{"formula": "aqueous species Cu(H2P2O7)(H2O)2⁻", "case": "seesaw, singlet, ligand bound by 2 phosphoryl O, protonated at phosphoryl O ×2; ligand, in any protonation state: pyrophosphate", "xc": "B3LYP-D4/C-PCM with 12 explicit outer waters", "mean Cu–O_phosphoryl distance [Å]": 2.163, "Cu–water bond distance (avg.) [Å]": 2.218, "number of H-bonds donated to outer-shell waters": 4, "number of H-bonds accepted from outer-shell waters": 8}